Co atom inserted into amorphous TeO2, charge +3, Fermi level at mid-gap, mean over cells' lowest sites | DD-PBE0 on r2SCAN geometries (remark: not checked against measurements; a learned potential made the glass) | solution energy relative to a free Co atom -3.50 eV
titanium trialuminide (TiAl3) (space group I4/mmm), S interstitial (S_i), most stable site, S next to 2 Ti and 4 Al, S taken from S2 gas | r2SCAN+rVV10 on rescaled r2SCAN geometries (remark: not checked against measurements) | dissolution energy neglecting zero-point vibrations 1.25 eV | zero-point-corrected dissolution energy (zero-point term from r²SCAN) 1.30 eV
TiSi2 (space group Fddd), Sb on Si's site | optB86b-vdW on r2SCAN geometries (remark: not checked against measurements) | defect formation energy of dissolved Sb, chemical potentials fixed by bulk Sb and bulk Si 1.06 eV
Tl atom inserted into amorphous Al2O3, charge +1, Fermi level at mid-gap, mean over cells' lowest sites | PBEsol on r2SCAN geometries (remark: not checked against measurements; a learned potential made the glass; the glass settled further in some cells) | solution energy relative to bulk Tl 0.77 eV | solution energy relative to a free Tl atom -1.62 eV
interstitial Ir in porous organosilicate glass (SiCOH) (methyl:Si ratio 2:3), charge +2, Fermi level at mid-gap, mean over cells' lowest sites | r2SCAN+rVV10 on r2SCAN geometries (remark: not checked against measurements; the glass is a bond-switching model) | solution energy relative to bulk Ir 8.14 eV | solution energy relative to a free Ir atom 0.57 eV
extra tungsten atom in a bond-switched, ordinary-density glassy SiO2 model, charge 0, mean over cells' lowest sites | PBEsol on r2SCAN geometries (remark: not checked against measurements; the glass is a bond-switching model; this method may prefer other sites) | solution energy relative to bulk W 5.69 eV | solution energy relative to a free W atom -3.45 eV
Y atom inserted into amorphous LaAlO3, charge +3, Fermi level at mid-gap, mean over cells' lowest sites | r2SCAN meta-GGA (remark: not checked against measurements; a learned potential made the glass) | solution energy relative to bulk Y -4.18 eV | solution energy relative to a free Y atom -8.29 eV
amorphous GeSe2, one H2O molecule, at one cell's lowest site, centred 2.76 Å from the nearest atom of the undisturbed glass, closest contact H to Se 2.35 Å | r2SCAN+rVV10 (remark: not checked against measurements; a learned potential made the glass) | gas insertion energy E_ins (w.r.t. the free gas, negative for binding) -0.66 eV | E_sol(with ZPE) − E_sol(without ZPE) 0.07 eV